First-principles data

HSE predicts that the lithium interstitial next to sodium substituting for zinc in B4 zinc monoxide (remark: a level of Na_Zn may be missing) has a binding energy (positive if they attract) (Na_Zn(-1) + Li_i(+1) → Na_Zn–Li_i(0)) of 0.66 eV.
HSE predicts that gallium substituting for hafnium next to aluminum substituting for hafnium in ordered Hf0.5Zr0.5O2 [Pc] (alloy in an ordered configuration) (remark: some electrons of Al_Hf–Ga_Hf(-4) may be the host's own; Al_Hf–Ga_Hf(-4) may not be converged; some electrons of Ga_Hf(-3) may be the host's own; the host may rearrange around Ga_Hf(-3)) has a binding energy (positive if they attract) (Al_Hf(-1) + Ga_Hf(-3) → Al_Hf–Ga_Hf(-4)) of 0.26 eV.
PBE0 gives zirconium substituting for hafnium next to tantalum substituting for hafnium in polar orthorhombic hafnium(IV) oxide [Pca2_1] (remark: some electrons of Ta_Hf(-3) may be the host's own) a binding energy (positive if they attract) (Ta_Hf(-3) + Zr_Hf(0) → Ta_Hf–Zr_Hf(-3)) of 0.16 eV.
r²SCAN gives the fluorine interstitial next to hafnium substituting for indium in InGaZnO4 (indium gallium zinc oxide) [P2/m] (alloy in an ordered configuration) (remark: Hf_In–F_i can rearrange into a lower defect; F_i can rearrange into a lower defect) a binding energy (positive if they attract) (Hf_In(+1) + F_i(-1) → Hf_In–F_i(0)) of 0.36 eV.
r²SCAN predicts that gallium substituting for indium next to fluorine substituting for oxygen in bixbyite diindium trioxide has a binding energy (positive if they attract) (F_O(+1) + Ga_In(0) → F_O–Ga_In(+1)) of 0.17 eV.
HSE gives the oxygen interstitial next to chlorine substituting for carbon in 4H-carborundum a binding energy (positive if they attract) (Fermi level at the valence band's top) of -0.10 eV, a binding energy (positive if they attract) (Fermi level at mid-gap) of 2.30 eV, a binding energy (positive if they attract) (Fermi level at the conduction band's bottom) of 1.51 eV and a binding energy (positive if they attract) (between neutral defects) of 3.04 eV.
HSE predicts that Ga on Al's site next to interstitial O in α-Al2O3 [R-3c] (remark: some electrons of Ga_Al–O_i(-4) may be the host's own; Ga_Al–O_i(-4) may not be converged; some electrons of Ga_Al(-2) may be the host's own) has a binding energy (positive if they attract) (Ga_Al(-2) + O_i(-2) → Ga_Al–O_i(-4)) of 0.05 eV.
HSE predicts that the hydrogen interstitial next to the hydrogen interstitial in bixbyite scandium sesquioxide has a binding energy (positive if they attract) (H_i(+1) + H_i(+1) → H_i–H_i(+2)) of -0.21 eV, a binding energy (positive if they attract) (H_i(-1) + H_i(+1) → H_i–H_i(0)) of 0.48 eV and a binding energy (positive if they attract) (H_i(-1) + H_i(-1) → H_i–H_i(-2)) of -0.11 eV.